Calculated properties

Formula, Space group, System, Functional, Remark, Result
chlorine-passivated Si0.5Ge0.5(100)-2×1 surface (one Cl on each dimer atom), -, "Si atom (in SiH3; bonded to 3 H, and to Ge of the surface) of reacted Si2H6 (split into ClH3Si (with Cl from the slab, with no bond to the surface) and SiH3 (on Ge)), adsorption density 0.82 nm⁻²", PBEsol ΔSCF on r2SCAN+rVV10 geometries, "its lab check passed, but had no case like this; one random arrangement of the alloy; other products may be lower", binding energy E_b of the silicon 2p3/2 level with respect to the vacuum level of the surface without adsorbates (calibrated to one measured line) 105.48 eV; ΔE_B(Si 2p3/2) relative to the substrate line 0.11 eV
pristine (0001) facet of β-phase Si3N4, -, "S atom (bonded to 6 F) of intact adsorbed SF6, adsorption density 0.67 nm⁻²", r2SCAN+rVV10, "the surface is metastable, as it has a lower form; at best metastable, as a reacted form is lower", smallest bond length d(S–F) 1.55 Å; longest S–F bond length 1.72 Å; height h above the top non-H atom of the adsorbate-free slab 2.7 Å
ZrB2 (zirconium diboride), "P6/mmm, No. 191", "AlB2 prototype, [10-10] tensile loading, all other stresses zero", r²SCAN, -, "lowest phonon frequency at 8.8% tensile strain (small-supercell wavevectors, translational modes excluded, negative if imaginary) 5.38 THz"
(110)-oriented silicon in which every top surface atom carries one H atom, -, "etch step (*Si)(*SiH)2Si(OH) + HF(g) → (*SiH)2SiF(OH) + *SiH (HF breaking the Si-Si back bond), lateral cell size: 1.25 nm²", rev-vdW-DF2//r2SCAN+rVV10, r2SCAN+rVV10 missed its lab check on barriers, barrier height ΔE‡ above the adsorbed pre-reaction complex 1.91 eV; E_TS (relative to separated reactants) 1.47 eV; reverse activation barrier 2.32 eV
interstitial O near the interface of orthorhombic HfO2(100) on amorphous SiO2, -, "1.2 Å into the amorphous SiO2 from interface 1, bonded to 2 O at charge +2, bonded to 1 Hf + 1 Si at charge -2", HSE, one site in one model; a metastable level; this method missed its lab check; includes rebonding, vertical -1→0 CTL above the VBM of o-HfO2 0.28 eV; E_relax after vertical transition (-1 → 0) 2.46 eV; ΔQ (0/-1) 12.1 amu^½ Å
"5-cation-layer CeO2(111) slab (fluorite, Fm-3m) in vacuum", -, 51 Å² surface cell with 2 O chemisorbed on each side of the slab in a peroxide configuration, r2SCAN+rVV10, not checked against measurements; the k-mesh can miss a band edge, "χ (bulk CBM, two-surface average) 5.29 eV"
Ga2O3 in the amorphous phase, -, "O atom (bonded to 3 Ga; 2.59 Å from the defect) at interstitial H (charge -1; as H on metal; nearest metals Ga at 1.5 Å, Ga at 2.4 Å, Ga at 3.1 Å, Ga at 3.2 Å and Ga at 3.3 Å)", r²SCAN, "not checked against measurements; a learned potential made the glass; usually not the lowest form at this charge; without the cell's charged background, about 0.2 eV higher per unit of positive charge; with the core hole its sign may differ", "O 1s BE shift (initial state only) vs. mean O BE of the defect-free film -0.45 eV; initial-state contribution to the O 1s binding energy shift, referenced to the same atom with no defect present -0.62 eV"
elementary step OH* + * → H* + O* on Rh(111) with 9.9 O/nm² pre-adsorbed, -, periodic surface cell of 1.01 square nanometres, RPBE//rev-vdW-DF2, "not checked against measurements; the layer rearranges into a higher form than its reference, and a lower one may exist; the search may have missed a lower arrangement of the layer", ΔE_rxn (species adsorbed separately) 0.69 eV
La2Si2O7 glass, -, "one Ar atom, lowest-energy interstitial site of one cell, centre 2.22 Å from the nearest pristine host atom, shortest contact with the host Ar···O 2.84 Å", r2SCAN+rVV10, not checked against measurements; a learned potential made the glass; bonds of the glass change, "solution energy (relative to the free gas, negative if bound) 0.37 eV; zero-point energy correction to the solution energy 0.02 eV"
(101) face of alpha-cristobalite SiO2 carrying 4.9 hydroxyls per square nanometre as single silanols, -, "O atom (in C2H5Cl2HfO2; bonded to C and Hf; accepting an H bond from O) of the adsorbed product of the step O-HfCl3* + glycol → O-HfCl2(OCH2CH2OH)* + HCl (earlier: HfCl4 binds at O-H and loses Cl as HCl), adsorption density 0.61 nm⁻²", PBEsol ΔSCF on r2SCAN+rVV10 geometries, not checked against measurements; the product may have lower forms, "core-level O 1s binding-energy shift (relative to O bonded to H and C in gaseous glycol, a mean over 2 such atoms) -1.39 eV"
aqueous cleavage of the Si-O bond of Si(OH)3-OH by water (helped by acetic acid), -, "3 additional explicit water molecules, 1 M etchant, associative pathway, not the lowest path found", r2SCAN-D4/SMD//B3LYP-D4, this method missed its lab check, activation free energy at 25 °C (largest rise from the reactants or any earlier minimum) 61.5 kJ/mol
bare GaAs(110), -, "band of the antisymmetric C-H stretch of CH3 bonded to N (the lower in wavenumber of 2 such; 2 modes per cell) at the reacting site after the step SiMe3(NMe2) → SiMe3* + NMe2*, slab model with a cell area of 1.4 nm²", r2SCAN+rVV10, not checked against measurements; the product may have lower forms, infrared band strength per cell for out-of-plane polarisation 62 km/mol
bare buckled-dimer Ge(100)-p(2×2) surface, -, "band of the skeletal bend at N bonded to two C, Ge and Hf (mixed with the Ge-N stretch of N bonded to two C, Ge and Hf; skeletal bend at Hf bonded to two Ge and three N; the 2nd highest in wavenumber of 3 such; 3 modes per cell) at the reacting site after the step Hf(NEtMe)4 → Hf(NEtMe)3* + NEtMe*, slab model with a cell area of 1.3 nm²", r2SCAN+rVV10, the product may have lower forms, ω_harm (lowest mode of the band) 452 cm⁻¹; highest harmonic frequency in the band 492 cm⁻¹; harmonic IR band position for out-of-plane polarization 467 cm⁻¹; ν̃_harm for in-plane polarised light 472 cm⁻¹
OH-terminated m-ZrO2(-111) (4.5 bridging OH nm⁻²), -, "surface O atom (bonded to 3 Zr, and to Hf of the adsorbate; 0.6 Å below the adsorbate-free surface's top heavy atom) beside intact adsorbed HfBr4, adsorption density 0.75 nm⁻²", HSE06 ΔSCF on r2SCAN+rVV10 geometries, "its lab check passed, but had no case like this; a bond of the surface opens", binding energy E_b of the oxygen 1s level with respect to the vacuum level of the surface without adsorbates (calibrated to one measured line) 534.99 eV; ΔE_B(O 1s) relative to the substrate line 0.36 eV
"Nd-doped, O-deficient tetragonal ZrO2 (P42/nmc) with Nd on 6.25% of cation sites and compensating vacancies on 1.56% of O sites", -, "in-plane cell vectors of the polar phase's (111) plane scaled by +2% biaxial strain, own orientation of lowest energy, one special quasi-random Zr30Nd2O63 cell", r2SCAN+rVV10, "the tetragonal cell is distorted, and is tetragonal only on average", "average dynamical charge of Nd, Born (transverse) 4.12 e; average dynamical charge of Zr, Born (transverse) 5.36 e; average dynamical charge of O, Born (transverse) -2.68 e"
alpha-alumina, "R-3c, No. 167", "Ca dopant on an Al site complexed with a H interstitial defect, charge +2, spin 1, about C1 symmetry, nucleus: O with 3 Al at 1.87 to 1.97 Å, 1 O at 2.14 Å and 1 Ca at 2.16 Å, 5.79 Å from the atom with the most spin", HSE, -, p-orbital spin population in the atom's PAW sphere 0.390 electrons
"hexagonal wurtzite CdSe (P6₃mc) containing 2.4×10²⁰ In per cm³ on Cd sites, 1.39% of them", -, "regular array of uncharged dopant atoms, r2SCAN+rVV10-optimized cell of the undoped host, spin-orbit effects omitted", r²SCAN, the same calculation in HSE06 missed its lab check, theoretical doped-minus-undoped band gap difference using the host-like band edges -0.034 eV
Hf2Si2O5N2 glass, -, "reaction Hf-O + HCl → Hf-Cl + H-O of one molecule with one Hf-O bond, Hf bonded to 3 O and 2 N is attacked and O bonded to 1 Si and 2 Hf leaves, its remaining bonds at 110° and 112° to the one 2.24 Å bond chosen for a low TS", r2SCAN+rVV10, this method missed its lab check on reaction energies; a learned potential made the glass; other bonds change too; the search is unsure in glasses with a metal; the molecule falls apart with no barrier; the attacked bond doesn't fully break; includes a lasting rearrangement of the glass, "energy change on reaction, starting from the free gas and the gas-free glass (negative when favoured) -0.65 eV"
CH2 adsorbed on the CH3-precovered Al-terminated Al3Ti(110) surface (8.6 CH3/nm²), -, periodic surface cell of 1.4 square nanometres, rev-vdW-DF2, the surface itself rearranges; the layer rearranges into a lower form than its reference; an adsorbed state may be short-lived; the layer has a lower arrangement that the search missed; the layer is metastable, sum of net atomic Bader charges over the adsorbate -1.38 e; ΔΦ_ads -0.16 eV; highest unscaled harmonic adsorbate frequency ω_max 2985 cm⁻¹
"AlH(CH3)2 adsorbed on the CH3-precovered (7.5 nm⁻²), Al/Ni-terminated NiAl(110) surface", -, periodic surface cell of 0.94 square nanometres, RPBE//rev-vdW-DF2, the same calculation in rev-vdW-DF2 missed its lab check on clean surfaces; the layer rearranges into a lower form than its reference; an adsorbed state may be short-lived, E_ad (negative = bound) 0.32 eV; adsorption energy difference from the bare surface (positive if weaker) 1.38 eV
fluorine-terminated m-HfO2(-111) with a F surface density of 18.3 nm⁻², -, "reaction Hf* + F* + CH3OH(g) → Hf(OCH3)* + HF(g) at a top Hf atom (originally bonded to 6 F; already out on the surface, 6.3 Å from its lattice site), reconstructed surface, 1.31 nm² cell", rev-vdW-DF2//r2SCAN+rVV10, "not checked against measurements; includes a rearrangement of the surface; the surface has many rebuilt forms, and lower ones may exist; the surface is metastable, as it has a lower form", ΔE of ligand uptake 0.25 eV
adsorbed zinc cluster of 6 atoms on single-layer WS2, -, adsorbed without reacting with the surface, GGA-PBEsol, "the same calculation in r2SCAN+rVV10 missed its lab check; a larger cell may hold a lower, longer shape", energy of the non-flat (heaped or upright) geometry referenced to the flat-lying geometry 0.24 eV
nickel replacing one titanium atom 4.6 Å below the C54 TiSi2(131) surface terminated by silicon and titanium, -, axis convention a < b < c, RPBE on rescaled rev-vdW-DF2 geometries, the same calculation in rev-vdW-DF2 missed its lab check on pure metals, "substitution energy E_sub (Ni from FM bulk Ni, Ti to bulk Ti) 1.62 eV"
amorphous indium gallium zinc oxide with an atomic ratio of In:Ga:Zn = 1:4:1, -, "O atom (of a hydroxyl; neighbours Ga at 1.97 Å (which has 4 O), Ga at 2.04 Å (4 O), Zn at 2.09 Å (4 O); H at 1.002 Å; 1.0 Å from the defect) at interstitial H (charge -1; as a hydroxyl; nearest metals Ga at 2.3 Å, Zn at 2.6 Å, Ga at 2.6 Å, In at 2.8 Å and Zn at 2.9 Å)", r²SCAN, "not checked against measurements; a learned potential made the glass; metals trap two of the electrons, and in HSE06 such forms are almost never as stable as charge +1; includes a lasting rearrangement of the glass; without the cell's charged background, about 0.2 eV higher per unit of positive charge; with the core hole its sign may differ", "O 1s BE shift (initial state only) vs. mean O BE of the defect-free film 1.63 eV; initial-state contribution to the O 1s binding energy shift, referenced to the same atom with no defect present 1.16 eV"
S diffusion into the Si-terminated NbSi2(10-12) surface, -, "1.0 × 10¹⁴ S atoms/cm², migration from the most favorable site no deeper than 2.15 Å to the most favorable one 2.15–4.3 Å deep", BEEF-vdW on rescaled rev-vdW-DF2 geometries, "not checked against measurements; a host atom moved far off its site; metastable, as a structure with a displaced host atom lies over 1 eV lower; the saddle leads to a state with a displaced host atom; not the effective barrier, as the route passes a lower minimum that would trap the atom", "saddle-point energy relative to the initial site, ZPE not included 0.95 eV"
adsorbate-free InN(10-10), -, "reaction PH3(g) → PH2* + H* (dissociative adsorption; PH2 goes to the N atom and H to the In atom) at two bonded surface atoms (bare In and bare N), 1.61 nm² simulation cell", HSE06-D3(BJ)//r2SCAN+rVV10, not checked against measurements, "precursor-state adsorption energy before reaction (negative = bound) -1.23 eV; reaction energy ΔE, separated reactants → product -2.38 eV"
gas-phase ligand-exchange reaction WO2Cl2 + SiH(CH3)3 → WH(O)2Cl + SiCl(CH3)3, -, -, ωB97X-D3(BJ), -, W–Cl interatomic distance for the bond that reacts in the first reactant 2.25 Å; W–Cl Mayer bond order in the first reactant (reacting bond) 1.09; Hirshfeld partial charge on the W atom of the first reactant 0.78 e; r(Si-H) for the reacting bond of reactant 2 1.49 Å; Mayer bond order of the reacting Si-H bond in the second reactant 0.94; charge on the silicon centre in the second reactant by Hirshfeld partitioning 0.36 e
(MeCp)Ir(CHD)/H2O2 thermal ALD process for Ir on Ir(111), -, "doses: 10 Pa for 2 s then 100 Pa for 10 s, with 5 s purges, chd: 1,3-cyclohexadiene", a mean-field microkinetic model on optB88-vdW//rev-vdW-DF2 (worse than guessing on published processes), "this model missed its lab check; the model has no sink for the precursor's carbon, so any that stays limits growth; self-limited growth, with solid C favoured; not yet steady", net Ir GPC at 200 °C 1.1 atoms/nm²
clean TiN(100), -, "etch step CH3Cl(g) → CH3 (on 1 Ti) + Cl (on 1 Ti) (CH3Cl breaking its C-Cl bond), in-plane supercell area: 1.16 nm2", transition-state theory on r2SCAN+rVV10, not checked against measurements; its electronic state is in doubt, "log10 of the rate per vacant site in s⁻¹ for barrier crossing from the gas phase, 1 Torr and 250 °C 4.5; log10 of the rate per vacant site in s⁻¹ for barrier crossing from the gas phase, 1 Torr and 600 °C 4.1; log10 of the surface reaction rate constant in s⁻¹ at 25 °C, from the adsorbed state 7.5; log10 of the surface reaction rate constant in s⁻¹ at 250 °C, from the adsorbed state 10.0; log10 of the surface reaction rate constant in s⁻¹ at 600 °C, from the adsorbed state 11.4"
aqueous-phase oxidation of the Ge-Ge bond of Ge(SiH3)2(OH)-GeH3 (SiGe cluster model) by PAA, -, "+3 explicit H2O, 1 M etchant, 1-step oxidation", ωB97M-V/SMD//B3LYP-D4, this method missed its lab check; the change with temperature is unreliable; ωB97M-V's barriers for Ge and SiGe are far above those from measured etch rates, log10 of the pseudo-first-order Eyring rate constant per bond in s⁻¹ at 80 °C and 1 mol/L etchant -7.1
reaction Zr(cyclo[CCHCHCHCH])(Cp)* → Zr(Cp)* + cyclo[CCHCHCHCH]* on Si-terminated ZrSi2(021) (axes c < a < b), -, -, harmonic transition-state theory on optB88-vdW//rev-vdW-DF2, the same calculation in rev-vdW-DF2 missed its lab check on barriers, "log10(k_1/s⁻¹), forward step, T = 200 °C -5.8; log10(k_1/s⁻¹), forward step, T = 300 °C -2.5; log10(k_1/s⁻¹), forward step, T = 400 °C -0.1; log10 k_b (s⁻¹ per site, unit coverages) at 300 °C 1.7"
F_O defect in amorphous InGaZnO4 with a low mass density of 5.53 g cm⁻³, -, mean of the values at the individual sites, DD-PBE0, a learned potential made the glass; not checked against measurements; a lower hop is often missed; one hop doesn't show how mobile it is; the sites that gave a value needn't be typical, "lowest single-hop migration barrier of F, charge +1 1.48 eV"